r2SCAN meta-GGA predicts that the neutral Y vacancy (V_Y) in InMgY in #189 (in the yttrium-rich limit) has an E_f of 2.92 eV.

r2SCAN with HSE06 band edges predicts that the S vacancy (V_S) in PSY in #62 (4c site (0.49, 0.25, 0.69), most favorable growth conditions for this defect) (remark: further charges may be stable) has a defect formation energy of the +2 charge state for EF at the valence band edge of 0.61 eV and a defect formation energy of the +1 charge state for EF at the valence band edge of 1.37 eV.

r2SCAN meta-GGA predicts that the (100) surface of Na3NbS4 in Fdd2 (ending in half a plane of S over S, S, NaS, Na, NaNb, NaNb, Na, NaS, S, S, S, 2 S, S, Na, Nb, Na4S2, Nb, Na, S, 2 S, S, S, S, NaS, Na, NaNb, NaNb, Na, NaS, S, S, S, 2 S and S, from the bulk band edges) has an ionization potential of 6.57 eV.

r2SCAN with HSE06 band edges predicts that Co on Zn's site in petedunnite (CaZnSi2O6) in C2/c (remark: further charges may be stable) has a number of unpaired electrons in the 0 charge state of 3 and a number of unpaired electrons in the -1 charge state of 2.

r2SCAN meta-GGA gives Zr at infinite dilution in Ti3W in #225 (remark: it replaces W) an enthalpy of solution at saturation of 0.43 eV and a volume change of the host lattice of 10.0 Å³ per solute atom.

r2SCAN with HSE06 band edges predicts that Ce on the Ag site in tetragonal AgMg2InS4 in I-42m (defect formation energy minimized over growth conditions) (remark: further charges may be stable) has an energy of defect formation with the Fermi level at the gap centre of 2.26 eV.

r2SCAN with HSE06 band edges gives a Sn substitutional on In (Sn_In) in ordered In0.25Ga0.75N in #156 a (0/+1) defect level above the top of the valence band of 1.84 eV and a (0/+1) defect level below the bottom of the conduction band of 0.02 eV.

r2SCAN meta-GGA gives Bi at infinite dilution in C49 zirconium disilicide (remark: it replaces Si) an enthalpy of solution at saturation of 1.79 eV and a volume change of the host lattice of 14.2 Å³ per solute atom.

PBE0 predicts that a Mg–La defect pair (Mg_Hf–La_Hf) in hafnium dioxide (HfO2) in #29 (remark: the host may rearrange around Mg_Hf(0)) has a binding energy for (La_Hf–Mg_Hf)′ from La_Hf′ + Mg_Hf× (energy released on pairing) of 1.04 eV.

r2SCAN with HSE06 band edges gives interstitial Ni in monoclinic ZrO2 in P21/c (remark: further charges may be stable) a zero-phonon line for hole capture in charge state +1 of 2.80 eV, a reorganisation energy λ for hole capture by a centre of charge +1 of 1.08 eV, a ⟨ħω⟩ (h⁺ capture, initial q = +1) of 63 meV, a Huang–Rhys factor S (lower bound, hole capture, q = +1) of 17.3, a classical activation barrier to radiationless hole capture at a centre of charge +1 of 0.68 eV and a luminescence peak if a centre of charge +1 captures a hole radiatively of 1.72 eV.

r2SCAN+rVV10 with HSE06 band edges gives Hg vacancy in HgInAsSe in R3m (in the growth that favours it most) (remark: further charges may be stable) an energy of defect formation with the Fermi level at the gap centre of 1.91 eV.

r2SCAN meta-GGA predicts that the CuLa2Pd (100) surface in #38 (top layer LaPd, then LaCu) has an E_vac − EF of 3.00 eV.